Computed values

When GeAs$_{2}$O$_{7}$ (space group P2$_{1}$) is calculated with r2SCAN+rVV10, the electron DOS mass is 0.43 m0, the density of states effective mass of holes m$_{dh}$ is 9.79 m0, the smallest splitting between the lowest and next conduction bands near the conduction band minimum is 1.97 eV, the effective electron mass m$_{n}$* in the direction of lowest mass is 0.40 m0, the electron effective mass in the heaviest direction is 0.46 m0 and the abs(E$_{c}$↑ − E$_{c}$↓) is 0.00 eV.
We ran r2SCAN+rVV10, without spin-orbit coupling, at 300 K on MgZn$_{2}$Be$_{3}$Te$_{6}$ (space group I$\bar{4}$2d) and found that its electron DOS mass is 0.97 m0 and its density of states effective mass of holes m$_{dh}$ is 1.48 m0.